Calculated properties

WP2 [I4/mmm] (in the unit cell of WAs2) was studied in r2SCAN+D3(BJ), where its mean distance to the nearest neighbour equals 2.549 Å and its mean distance from the P site to its 4 nearest neighbours equals 2.549 Å.

Within PBE+D3(BJ), MoSTe [P-3m1] ((0001)-plane biaxial strain: +3%, cell clamped out of plane) is found to have a mean distance to the nearest neighbour of 2.538 Å, a shortest distance from S to its first shell of neighbours of 2.447 Å and a longest distance from S to its first shell of neighbours of 2.447 Å.

A sheet of PbBi2Te4 was studied in PBEsol, where its mean distance to the nearest neighbour equals 3.107 Å, its height between the outermost atoms equals 11.26 Å, its lattice constant a equals 4.392 Å and its mean distance from the Pb site to its 6 nearest neighbours equals 3.193 Å.

Within PBEsol, ordered Hf0.5Zr0.25Ti0.25N [P2/m] ((100)-plane biaxial strain: +2%, cell clamped out of plane) is found to have a mean distance to the nearest neighbour of 2.242 Å, a shortest distance from Zr to its first shell of neighbours of 2.282 Å and a longest distance from Zr to its first shell of neighbours of 2.282 Å.

AuCuPd [P2/m] (shear strain of +3.6% between the [100] and [010] directions) was studied in PBEsol, where its mean distance to the nearest neighbour equals 2.578 Å, its shortest distance from Au to its first shell of neighbours equals 2.658 Å and its longest distance from Au to its first shell of neighbours equals 2.900 Å.

Within PBE, Co [Fm-3m] is found to have a mean distance to the nearest neighbour of 2.488 Å, a lattice constant a of 3.519 Å and a mean distance from the Co site to its 12 nearest neighbours of 2.488 Å. Experimentally, it has a = 3.548 Å (β (fcc), 298 K).

Within r²SCAN, PbMgSSe [Pmm2] (in the unit cell of PbCdSSe) is found to have a mean distance to the nearest neighbour of 2.653 Å and a mean distance from the Mg site to its 4 nearest neighbours of 2.592 Å.

ordered Ta0.5Nb0.5P [Imm2] (shear strain of +3% between the [010] and [100] directions) was studied in PBE, where its mean distance to the nearest neighbour equals 2.512 Å, its shortest distance from Ta to its first shell of neighbours equals 2.511 Å and its longest distance from Ta to its first shell of neighbours equals 2.579 Å.

Within PBEsol, AlAgCu [Imma] (in the unit cell of MgAgCu) is found to have a mean distance to the nearest neighbour of 2.634 Å and a mean distance from the Al site to its 16 nearest neighbours of 3.076 Å.

RuMo [P-6m2] (on the lattice of RuIr) was studied in PBEsol, where its mean distance to the nearest neighbour equals 2.664 Å and its mean distance from the Mo site to its 12 nearest neighbours equals 2.684 Å.

A sheet of Mo2ReS5Se (-0.8% in-plane biaxial strain) was studied in PBE, where its mean distance to the nearest neighbour equals 2.409 Å, its height between the outermost atoms equals 3.273 Å, its shortest distance from Se to its first shell of neighbours equals 2.545 Å and its longest distance from Se to its first shell of neighbours equals 2.547 Å.

Within r²SCAN, Pb3Zn2SeTe4 [C2/m] (uniaxial strain ∥ [100]: +1.6%, transverse dimensions constant) is found to have a mean distance to the nearest neighbour of 2.737 Å, a shortest distance from Zn to its first shell of neighbours of 2.571 Å and a longest distance from Zn to its first shell of neighbours of 2.719 Å.

Within PBEsol, Hf4BNS2 [P-3m1] (in the unit cell of Ti4BNS2) is found to have a mean distance to the nearest neighbour of 2.247 Å.

Co3NiGeSi3 [R3] (shear strain of +0.75% between the [11-20] and [1-100] directions) was studied in PBEsol, where its mean distance to the nearest neighbour equals 2.315 Å, its shortest distance from Co to its first shell of neighbours equals 2.295 Å and its longest distance from Co to its first shell of neighbours equals 2.781 Å.

Within PBE+D3(BJ), SnSTe [R3m] (in the unit cell of MoSTe) is found to have a mean distance to the nearest neighbour of 2.701 Å and a mean distance from the Sn site to its 6 nearest neighbours of 2.827 Å.

Within PBE, Pd4Au3Ag [C2/m] ((100)-plane biaxial strain: +3%, cell clamped out of plane) is found to have a mean distance to the nearest neighbour of 2.886 Å, a shortest distance from Pd to its first shell of neighbours of 2.873 Å and a longest distance from Pd to its first shell of neighbours of 2.948 Å.

P2S3 [P2_1/c] (in the unit cell of P2Se3) was studied in PBE+D3(BJ), where its mean distance to the nearest neighbour equals 2.145 Å and its mean distance from the S site to its 2 nearest neighbours equals 2.161 Å.

Within PBE, Ni4PtSi3 [R3] (in the unit cell of Ni4GeSi3) is found to have a mean distance to the nearest neighbour of 2.308 Å and a mean distance from the Pt site to its 7 nearest neighbours of 2.562 Å.

Within PBE, EuGeN2 [P3m1] (in the unit cell of EuSnN2) is found to have a mean distance to the nearest neighbour of 2.075 Å and a mean distance from the Ge site to its 4 nearest neighbours of 2.148 Å.

TiAu [Pm-3m] (on the lattice of TiPd) was studied in PBEsol, where its mean distance to the nearest neighbour equals 2.714 Å and its mean distance from the Au site to its 8 nearest neighbours equals 2.714 Å.

B27 TiSi ((001)-plane biaxial strain: +3%, cell clamped out of plane) was studied in PBEsol, where its mean distance to the nearest neighbour equals 2.505 Å, its shortest distance from Si to its first shell of neighbours equals 2.439 Å and its longest distance from Si to its first shell of neighbours equals 2.780 Å.

Within PBEsol, Na2CdSnSe4 [I-42m] (on the lattice of Na2CdSnTe4) is found to have a mean distance to the nearest neighbour of 2.813 Å and a mean distance from the Se site to its 2 nearest neighbours of 2.650 Å.

ordered Ta1.5Nb0.5O5 [Pm] (shear strain of +1.5% between the [100] and [010] directions) was studied in PBE, where its mean distance to the nearest neighbour equals 1.901 Å, its shortest distance from O to its first shell of neighbours equals 1.798 Å and its longest distance from O to its first shell of neighbours equals 2.239 Å.

Within r²SCAN, Na4RuPtSb4 [C2/m] (uniaxial strain ∥ [010]: +2.25%, transverse dimensions constant) is found to have a mean distance to the nearest neighbour of 2.843 Å and a shortest distance from Ru to its first shell of neighbours of 2.646 Å.

Within PBE, Sn2Pb3Si3 [Pm] ((001)-plane biaxial strain: -2.4%, cell clamped out of plane) is found to have a mean distance to the nearest neighbour of 2.562 Å, a shortest distance from Si to its first shell of neighbours of 2.330 Å and a longest distance from Si to its first shell of neighbours of 2.731 Å.

YIn7N8 [P4/mmm] (in the unit cell of YSc7N8) was studied in PBEsol, where its mean distance to the nearest neighbour equals 2.241 Å and its mean distance from the In site to its 6 nearest neighbours equals 2.262 Å.

ordered AlP0.5As0.5 [P-4m2] (shear strain of +1.8% between the [100] and [001] directions) was studied in PBE, where its mean distance to the nearest neighbour equals 2.412 Å, its shortest distance from P to its first shell of neighbours equals 2.395 Å and its longest distance from P to its first shell of neighbours equals 2.412 Å.

A sheet of ZnAl2Se4 (in the unit cell of ZnAl2S4) was studied in PBEsol, where its mean distance to the nearest neighbour equals 2.384 Å, its height between the outermost atoms equals 9.947 Å and its mean distance from the Se site to its first shell of neighbours equals 2.411 Å.

Bi2SbTe3 [P-3m1] (-2.4% biaxial strain in the (0001) plane, other dimensions held) was studied in r²SCAN, where its mean distance to the nearest neighbour equals 3.142 Å, its shortest distance from Sb to its first shell of neighbours equals 3.119 Å and its longest distance from Sb to its first shell of neighbours equals 3.119 Å.

Within PBEsol, InAlSb2 [P3m1] (on the lattice of InGaSb2) is found to have a mean distance to the nearest neighbour of 2.703 Å and a mean distance from the Al site to its 4 nearest neighbours of 2.693 Å.

Within PBEsol, monoclinic InGaO3 ((001)-plane biaxial strain: +1.6%, cell clamped out of plane) is found to have a mean distance to the nearest neighbour of 1.916 Å, a shortest distance from In to its first shell of neighbours of 2.122 Å and a longest distance from In to its first shell of neighbours of 2.281 Å.

Within PBEsol, a sheet of BiTeI (+2% in-plane biaxial strain) is found to have a mean distance to the nearest neighbour of 3.110 Å, a height between the outermost atoms of 3.674 Å, a shortest distance from Te to its first shell of neighbours of 3.043 Å and a longest distance from Te to its first shell of neighbours of 3.043 Å.